DFT results

| crystal | space group | system | functional | remark | E_f [eV] |
|---|---|---|---|---|---|
| SnSi15 | P3m1 | neutral Si vacancy (site 5 of 15), 64-atom cell, Si-rich | r²SCAN+SOC | doubtful: it includes the strain energy of another functional's geometry | 2.92 |